DFT results

With HSE06-D3(BJ)//r²SCAN+rVV10, we obtain for the etch step (*O)SiF3 + H(g) → *O• + SiHF3(g) (H• breaking the last Si-O back bond, from the Si side; once the site has reacted with 1 HF) on F/SiO<sub>2</sub>(0001) (α-quartz, F coverage 9.7 nm⁻²) (1.44 nm² surface cell) (remark: this method missed its lab check on barriers; a lower path may exist; its electronic state is in doubt; semilocal DFT tends to lower or remove radicals' barriers) an activation energy E<sub>a</sub> with respect to the adsorbed reactant state of 2.47 eV, a transition-state energy minus the sum of the isolated reactant energies of 2.46 eV and a reverse barrier height measured from the adsorbed product state of 0.76 eV.